Calculated properties

According to GGA-PBEsol, Nb2CN (space group Pm, #6) has a DOS near E_F (about ±0.4 eV) of 0.384 states/eV per atom.